Computed values

Within RPBE, S diffusion along the coincidence-site-lattice interface between Rh(111) and Al-terminated α-Al2O3(0001) (matched at 3:1 surface cells, rotated by 30°, Al2O3 strained by -2.2% and -2.2%) (remark: the same calculation in r2SCAN missed its lab check; an idealized interface; the cell's two interfaces act on each other across the thin layer) is found to have an E_m of the substitutional S–Rh vacancy pair along [-101] of 1.07 eV, an E_m of the substitutional S–Rh vacancy pair along [1-21] of 1.07 eV, an E_m(S_i) along [-101], interstitial or interstitialcy of 0.78 eV and an E_m(S_i) along [1-21], interstitial or interstitialcy of 0.78 eV.